Simulation summary

Within r²SCAN+SOC, In4PN2Sb (Pm) is found to have an atomic volume of 21.7 A^3/atom.
Within HSE, monoclinic CaIn2S3O (Cm, monoclinic) (remark: doubtful) is found to have a hole effective mass (harmonic mean over directions) of 0.652 mₑ.
monoclinic In2Ga4AsP3BiSb (C2, monoclinic) was studied in r²SCAN+rVV10, where its atomic volume equals 25.3 A^3/atom.
Within HSE, Al7P2N3Sb2 (R3m) is found to have an atomic volume of 16.8 A^3/atom.
Within r²SCAN, In2Al3As3P2 (Imm2) is found to have a density of 4.140 g/cm^3, an average nearest-neighbor distance of 2.471 Å, an a-axis lattice constant of 4.073 Å, a unit-cell parameter b of 4.073 Å, a length of lattice vector c of 28.89 Å and an average nearest-neighbor distance at the 4-coordinate P site of 2.478 Å.
tetragonal CuPdNi2Ge2 (P4mm, tetragonal) was studied in r²SCAN, where its density of states within about 0.2 eV of the Fermi energy equals 0.478 states/eV per atom, its direction-averaged ω_p equals 4.799 eV, its Drude plasma frequency for light polarized in the basal plane equals 5.292 eV, its Drude plasma energy ħω_p along the c axis equals 3.615 eV, its (ρλ)_avg over directions equals 11.96 10⁻¹⁶ Ω m² and its in-plane ρ_0 × λ (⊥ c) equals 10.32 10⁻¹⁶ Ω m².
Within GGA-PBEsol, monoclinic K4InI4Br (Cm, monoclinic) (remark: doubtful) is found to have a conduction-band effective mass of 0.40 mₑ.
tetragonal SrTiPt2In (I-4m2, tetragonal) was studied in r²SCAN (remark: without LO-TO splitting), where its ω_max(Γ) equals 209 cm^-1.
monoclinic RhCuTe4 (P2/m, monoclinic) (ε_[100] = +1.6%, uniaxial) was studied in r²SCAN (remark: without LO-TO splitting), where its ω_max(Γ) equals 228 cm^-1.
monoclinic HfSe3 (hafnium triselenide) (P2_1/m, monoclinic) (ε_[010] = +1.5%, uniaxial) was studied in optB88-vdW, where its strain energy E_s equals 2.071 meV/atom and its uniaxial tensile stress (negative in compression) equals 1.819 GPa.
Within GGA-PBEsol, orthorhombic Fe2Pd (Cmmm, orthorhombic) is found to have a heat of formation of 0.07 eV/atom.
SrZn3Al (I4mm) was studied in optB88-vdW, where its heat of formation equals -0.30 eV/atom.